Simulation summary

RbAuI2Br2 (P2_1/c) was studied in r2SCAN+rVV10, where its ΔE_f equals -0.76 eV/atom.
Cs2NiP (P-6m2) was studied in r2SCAN+rVV10, where its ΔE_f equals -0.34 eV/atom.